Computed values

* alpha-quartz silicon dioxide [P3221], F_O-H_i associate, charge +1, spin 1/2, about C1 symmetry, nucleus: O with 2 Si at 1.61 to 1.62 Å, 2.48 Å from the atom with the most spin: PBEsol on HSE06 geometries (remark: this charge is never the stable one) a_iso(¹⁷O) -13.9 MHz, ¹⁷O axial hyperfine parameter b with A∥ = a + 2b -3.05 MHz, electric quadrupole interaction constant eQV_zz/h of O-17 -5.05 MHz, Voronoi spin population of the atom 0.018 electrons
* Zn-doped Mo(110) with 0.25 ML Zn substituted in the surface layer: RPBE (remark: the added element's arrangement is assumed) WF 4.29 eV
* CN adsorbate on Al-terminated γ-TiAl (110): optB88-vdW//rev-vdW-DF2 (remark: the same calculation in rev-vdW-DF2 missed its lab check) ΔEf (vs. CH4(g), NH3(g), H2(g)) 1.20 eV
* a-InGaZnO4 (low density, 5.53 g/cc), 24 Zn atoms, defect-free quenched configuration #5: LAK on r2SCAN geometries (remark: such values missed their lab check; a learned potential made the glass) mean absolute ⁶⁷Zn quadrupolar coupling constant C_Q over all sites 25.1 MHz, mean absolute ⁶⁷Zn quadrupolar coupling constant C_Q over the 16 sites coordinated by 4 O atoms 23.8 MHz, mean absolute ⁶⁷Zn quadrupolar coupling constant C_Q over the 6 sites coordinated by 5 O atoms 22.7 MHz
* amorphous HfO2 with 6.7 OH/nm², reaction O-H* + Ru(tmm)(CO)3 → O-Ru(CO)3(tmm·H)* (Ru(tmm)(CO)3 = tricarbonyl(trimethylenemethane)ruthenium) at a full inhibitor layer of ethanol (bound by EtOH + OH* → C2H5O* + H2O; 5.9 per nm²), less one molecule per cell,, 1.19 nm² slab cell, gas phase at 10 Pa: transition-state theory on ωB97M-V//r2SCAN+rVV10 (remark: not checked against measurements; from a constrained structure, not a true saddle; one patch of a glass that a learned potential made; the product can fall back, so it assumes a further step that takes 1 s; with estimated vibrations) log10(r_net / s⁻¹) per site at 150 °C, competing reactions neglected -29.4, log10(r_net / s⁻¹) per site at 250 °C, competing reactions neglected -26.6, log10(r_net / s⁻¹) per site at 350 °C, competing reactions neglected -24.6
* TiN (100), bare, reaction [C5H7O2]* + Mo(MeCp)(CO)2(NO) → [C5H7O2]Mo(MeCp)(CO)(NO)* + CO (Mo(MeCp)(CO)2(NO) = dicarbonyl(methylcyclopentadienyl)(nitrosyl)molybdenum) at a full inhibitor layer of acetylacetone (enol) (bound by Hacac → C5H7O2* + ½ H2; 3.4 per nm²), 1.78 nm² slab cell, gas phase at 10 Pa: transition-state theory on optB88-vdW//r2SCAN+rVV10 (remark: not checked against measurements; from a constrained structure, not a true saddle; its electronic state is in doubt; the final products' energy is unknown; with estimated vibrations) log10(r_net / s⁻¹) per site at 150 °C, competing reactions neglected -43.1, log10(r_net / s⁻¹) per site at 250 °C, competing reactions neglected -35.6, log10(r_net / s⁻¹) per site at 350 °C, competing reactions neglected -30.4
* otherwise clean GaP(001)-2×4 with mixed dimers, reaction PH3(g) + CH3* → PH2* + CH4(g) (exchange with a surface group; the molecule's H atom bonds to the surface group's C atom, and the rest of the molecule stays on the surface) at a surface Ga atom, a neighbouring P bears H, 2.36 nm² cell: RPBE//r2SCAN+rVV10 (remark: not checked against measurements) adsorption energy before reaction (negative if bound) -0.14 eV, E_rxn (separated products vs. separated reactants) -0.66 eV, reaction energy to the adsorbed product state, referenced to the separated reactants, before desorption -0.59 eV, desorption energy of the volatile product -0.07 eV
* amorphous InGaZnO_x (In/Ga/Zn molar ratio 5/1/6), Zn atom (bonded to 4 O at 1.92 to 2.01 Å), defect-free quenched configuration #3: HSE06 on r2SCAN geometries (remark: such values missed their lab check; a learned potential made the glass) zinc-67 quadrupolar coupling C_Q 17.1 MHz
* N on S's site in free-standing monolayer GeS (puckered): r2SCAN+rVV10 (remark: such values missed their lab check) (0/+) defect level above the top of the valence band -0.17 eV, (0/+) defect level below the bottom of the conduction band 2.16 eV, (+1/0) transition level referenced to vacuum -5.51 eV, (-/0) defect level above the top of the valence band 0.71 eV, (-/0) defect level below the bottom of the conduction band 1.27 eV, (0/-1) transition level referenced to vacuum -4.63 eV
* beta-silicon nitride, Ge_N, 3-fold Si-coordinated N site, mean distance 1.73 Å, total magnetic moment 0 μB for q = +1 and 1 μB for q = 0: DD-r2SCAN + one-dimensional multiphonon theory with HSE06 coupling (remark: one charge is never the lowest (negative U); other routes probably dominate; depends on where the coupling is taken; such values missed their lab check badly, and real capture can be far faster) direct multiphonon electron capture cross-section at 300 K, charge state +1 9.1e-18 cm²
* amorphous In-Ga oxide (In:Ga = 2:1), O atom (bonded to 2 In and 1 Ga; 2.62 Å from the defect) at an O vacancy (charge +2; the missing O was bonded to 2 In and 2 Ga; nearest metals Ga at 2.2 Å, In at 2.6 Å, In at 2.7 Å, Ga at 2.7 Å and Ga at 3.4 Å): LAK on r2SCAN geometries (remark: such values missed their lab check; a learned potential made the glass) C_Q (e²qQ/h) of ¹⁷O 5.31 MHz
* 2H-MoS2 [P63/mmc], P on S's site: HSE (remark: not checked against measurements) highest stable defect charge state 0.00 e, lower end of the stable charge-state range -1 e
* Co at the Σ = 9 (114)[1-10] symmetric tilt grain boundary in bcc W, substitutional (W replaced), solute loading 2.35 atoms per nm²: r2SCAN + Landauer transport (remark: this method missed its lab check on pure metals' clean boundaries; the functionals differ widely on the added resistance; what a magnetic solute adds depends strongly on the functional; the functionals differ on the solute's moment; may not be converged) added area-specific resistance vs. the undoped boundary 0.010 fΩ m², specific resistance (resistance × area) 1.33 fΩ m², R̄ 53.7 %, Landauer–Büttiker conductance per unit area 0.4033 ×10¹⁵ S/m²
* polar orthorhombic (Pca21) HfO2 with Cr on 12.5% of the cation sites and compensating vacancies on 3.12% of the O sites, stress-free, one quasi-random Hf28Cr4O62 cell, single domain, axis 1 the long one and 3 along the polarization as counted from fluorite: r2SCAN+rVV10 (remark: not checked against measurements) piezoelectric coefficient e33 -1.14 C/m², piezoelectric coefficient e31 -1.19 C/m², piezoelectric coefficient e32 -1.22 C/m², piezoelectric coefficient e15 -0.18 C/m², piezoelectric coefficient e24 0.48 C/m²
* reaction Ru(EtCp)2* → Ru(EtCp)* + (EtCp)* on Ru(0001) precovered with 7.5 NH per nm², supercell area of 1.59 nm²: RPBE//rev-vdW-DF2 (remark: a lower path, on which other bonds change too, may exist; the path may rise further; only an estimate, as no saddle converged; the reactant is unbound in this method, so this means little) Ea from the adsorbed reactant 3.46 eV
* bare TiN(100) versus amorphous SiO2 with 4.1 OH per nm², initial uptake of tricarbonyl(trimethylenemethane)ruthenium after the inhibitor 1-hexyne (100 Pa; a full layer wherever it stays), precursor at 10 Pa: transition-state theory on r2SCAN+rVV10 (no better than guessing on published processes) (remark: this method missed its lab check on sticking probabilities; first steps on ideal surfaces, not a film's selectivity; one patch of a glass that a learned potential made; the reference surface relaxed to a lower form; the slab has a lower form; this approach missed its lab check on selectivity; uptake on TiN(100) is rough) decimal log of the ratio of uptake rates on TiN(100) and on SiO2 at 150 °C -24.7
* CuCl(110), ligand transfer Cl* + Hacac → acac* + HCl, which hands acac to a top Cu atom (originally bonded to 3 Cl), 1.60 nm² cell: RPBE//r2SCAN+rVV10 (remark: r2SCAN+rVV10 missed its lab check on barriers; a lower path may exist; the product has a lower form; the whole slab distorted, so it may not be the real surface) Ea,overall (largest rise from any state to a later one, incl. desorption) 1.63 eV
* polar orthorhombic (Pca21) HfO2 with Ga on 12.5% of the cation sites and Ta on 12.5% of the cation sites, stress-free, one quasi-random Hf24Ga4Ta4O64 cell, lowest unconstrained path found for polarization reversal in 32 formula units: LDA (remark: not checked against measurements; the saddle is unconfirmed) switching barrier Eb 16.6 meV per formula unit
* acid hydrolysis of the Si–N bond in the silicon nitride cluster model Si(NH2)3-NHSiH3 by H3O⁺ in aqueous solution, 3 additional explicit H₂O, etchant at 1 mol L⁻¹, associative reaction path: ωB97M-V/C-PCM//B3LYP-D4 (remark: this method missed its lab check; the change with temperature is unreliable; probably overstates the barrier, as another protonated group would leave first; another path, with a much lower barrier, may be taken instead; ωB97M-V's Si-N barriers are far below those from measured etch rates) log10 of the Eyring rate constant per bond (s⁻¹) at 80 °C and 1 M etchant 3.4, log10 of the Eyring rate constant per bond (s⁻¹) at 160 °C and 1 M etchant 5.0